Calculated properties

crystal, space group, case, method, surface energy [J/m²]
(100)-oriented TiSnO4 surface, #31, 7.7 Å slab, rigid-ion Morse (force field), 2.34